DFT results

monoclinic HfO2, hafnium-site yttrium paired with interstitial lithium, charge +1, spin 1/2, about C1 symmetry, nucleus: Hf with 7 O at 2.03 to 2.23 Å, 2.23 Å from the atom with the most spin; r2SCAN on HSE06 geometries (remark: a lower, rearranged state exists; the isotropic part lacks core polarization); isotropic hyperfine coupling constant of ¹⁷⁷Hf -13.1 MHz; axial part (A∥ − A_iso)/2 of the ¹⁷⁷Hf hyperfine tensor -0.55 MHz